Calculations on an AlCaZn(1 0 0) slab (space group Imm2) (9.0 Å thick) with DFT (r2SCAN) yield a mean distance to the nearest neighbour of 2.795 Å, a distance between the film's outermost nuclei of 7.143 Å and a shortest distance between two atoms of 2.624 Å.
With DFT (r2SCAN), we obtain for a neutral Te vacancy (site 4 of 5) in Cd$_{3}$SeTe$_{5}$Zn$_{3}$ (space group P3m1) (36 atoms per supercell, pure elements as reference) a formation energy of 2.57 eV.
Calculations on a L21 AlTiZr$_{2}$(1 1 0) slab (7.2 Å thick) with DFT (r2SCAN) yield a mean distance to the nearest neighbour of 2.913 Å, a distance between the film's outermost nuclei of 4.825 Å and a shortest distance between two atoms of 2.865 Å.
Calculations on a Ga$_{4}$Rh(0 0 1) slab (space group P-42$_{1}$c) (9.7 Å thick) with BLYP yield a work function of 3.87 eV.